Calculated properties

Formula & Symmetry & Method & Remark & top zone-centre optical mode [cm^-1] \\
\hline
monoclinic Ca₂AlGaSb₂O₁₀ & C2, monoclinic & DFT-r2SCAN & without LO-TO splitting & 859 \\